Task: estimate the HSE06 hybrid DFT result for a two-dimensional (2D) nanosheet of InGaTe2.
Answer: calculated band gap 1.90 eV